Computed values

the product complex of the gas-phase protolysis MnCp2 + CH3SH → Mn(CH3S)Cp + CpH (sextet) was studied in ωB97M-V//ωB97X-D3(BJ) (remark: not checked against measurements; a ground state's spin is unsure), where its enthalpy relative to the separated reactants at 298 K equals -10.8 kJ mol⁻¹. Within PW6B95-D3(BJ)//ωB97X-D3(BJ), an intermediate of the gas-phase protolysis Pt(MeCp)(CH3)2I + HI → Pt(MeCp)(CH3)I2 + CH4 (singlet, whose only reacting bonds are the old Pt-C and the new H-C) (remark: not checked against measurements) is found to have an enthalpy relative to the separated reactants at 298 K of 79.2 kJ mol⁻¹. Within PBE0-D3(BJ)//ωB97X-D3(BJ), the pre-reaction adduct in the vapor-phase ligand substitution MoI4 + SiH3N(CH3)2 → Mo(N(CH3)2)I3 + SiH3I (triplet) (remark: not checked against measurements) is found to have an enthalpy relative to the separated reactants at 298 K of -54.4 kJ mol⁻¹. an intermediate of the gas-phase ligand exchange Cu(P(CH3)3)Cp + Al(CH3)3 → Cu(P(CH3)3)(CH3) + Al(CH3)2Cp (singlet, with both the old and the new bonds) was studied in PBE0-D3(BJ)//ωB97X-D3(BJ) (remark: not checked against measurements), where its enthalpy relative to the separated reactants at 298 K equals -62.2 kJ mol⁻¹. the reactant complex (RC) for the ligand-exchange reaction GaH(C2H5)2 + AlH3 → GaH2(C2H5) + AlH2(C2H5) in the gas phase (singlet) was studied in r2SCAN-D4//ωB97X-D3(BJ) (remark: not checked against measurements), where its enthalpy relative to the separated reactants at 298 K equals -141.2 kJ mol⁻¹. Within PW6B95-D3(BJ)//ωB97X-D3(BJ), the reactant complex of the gas-phase ligand exchange Nb(CH3)3F2 + Al(CH3)3 → Nb(CH3)4F + Al(CH3)2F (singlet) (remark: not checked against measurements) is found to have an enthalpy relative to the separated reactants at 298 K of -63.3 kJ mol⁻¹. the encounter complex Al(N(CH3)2)3·F preceding the gas-phase abstraction that forms Al(CH3NCH2)(N(CH3)2)2 + HF (doublet) was studied in PW6B95-D3(BJ)//ωB97X-D3(BJ) (remark: not checked against measurements), where its enthalpy relative to the separated reactants at 298 K equals -433.5 kJ mol⁻¹. Within PBE0-D3(BJ)//ωB97X-D3(BJ), the reactant complex of the gas-phase abstraction Ti(N(CH3)2)2Cl2 + Cl → Ti(CH3NCH2)(N(CH3)2)Cl2 + HCl (doublet) (remark: not checked against measurements) is found to have an enthalpy relative to the separated reactants at 298 K of -165.1 kJ mol⁻¹. the reactant complex of the gas-phase abstraction Ru(cymene)(chd) + CH3 → Ru(cyclo[C(CH(CH2)(CH3))CHCHC(CH3)CHCH])(chd) + CH4 (doublet; chd: 1,3-cyclohexadiene, cymene: p-cymene) was studied in r2SCAN-D4//ωB97X-D3(BJ) (remark: not checked against measurements), where its enthalpy relative to the separated reactants at 298 K equals -4.5 kJ mol⁻¹. the precursor complex for gas-phase protolysis, Sn(N(CH3)2)4 + N2H4 → Sn(N(CH3)2)3(NH2NH) + HN(CH3)2 (singlet) was studied in PW6B95-D3(BJ)//ωB97X-D3(BJ) (remark: not checked against measurements), where its enthalpy relative to the separated reactants at 298 K equals -27.0 kJ mol⁻¹. the post-reaction complex of the ligand exchange WO(CH3)2F2 + Al(CH3)3 → WO(CH3)3F + Al(CH3)2F in the gas phase (singlet) was studied in PW6B95-D3(BJ)//ωB97X-D3(BJ) (ωB97X-V for some structures) (remark: not checked against measurements), where its enthalpy relative to the separated reactants at 298 K equals -180.6 kJ mol⁻¹. Within PBE0-D3(BJ)//ωB97X-D3(BJ), the post-reaction complex of the ligand exchange Nb(CH3O)5 + Zn(C2H5)2 → Nb(C2H5)(CH3O)4 + Zn(C2H5)(CH3O) in the gas phase (singlet) (remark: not checked against measurements) is found to have an enthalpy relative to the separated reactants at 298 K of -59.5 kJ mol⁻¹. Within ωB97M-V//ωB97X-D3(BJ), an intermediate in the gas-phase ligand metathesis Pt(CH2CHCH2)2 + SiCl(CH3)3 → Pt(CH2CHCH2)Cl + Si(CH2CHCH2)(CH3)3 (singlet, whose only reacting bonds are the old Pt-C and the new Pt-Cl) (remark: not checked against measurements) is found to have an enthalpy relative to the separated reactants at 298 K of 46.9 kJ mol⁻¹. Within r2SCAN-D4//ωB97X-D3(BJ), an intermediate of the gas-phase silylation Rh(EtCp)(cod) + SiH4 → Rh(SiH3)(cod) + EtCpH (singlet, whose only reacting bonds are the old Rh-C and the new Rh-Si; EtCpH: 1-ethylcyclopentadiene, cod: 1,5-cyclooctadiene) (remark: not checked against measurements) is found to have an enthalpy relative to the separated reactants at 298 K of 13.1 kJ mol⁻¹. Within PBE0-D3(BJ)//ωB97X-D3(BJ), an intermediate in the gas-phase ligand metathesis Mo(CH2CHCH2)4 + AlCl3 → Mo(CH2CHCH2)3Cl + Al(CH2CHCH2)Cl2 (singlet, with both the old and the new bonds) (remark: not checked against measurements) is found to have an enthalpy relative to the separated reactants at 298 K of -35.1 kJ mol⁻¹. the reactant complex of the gas-phase oxidative addition Ir(hfac)(CO) + CH3CH2I → Ir(C2H5)(hfac)I(CO) (singlet; hfac: hexafluoroacetylacetonate) was studied in PBE0-D3(BJ)//ωB97X-D3(BJ) (remark: not checked against measurements), where its enthalpy relative to the separated reactants at 298 K equals -171.1 kJ mol⁻¹.